[RPA@r2SCAN] V2TaN3 in R32: enthalpy of mixing ΔH_mix from the P-6m2 end members TaN and VN = 8.890 meV per atom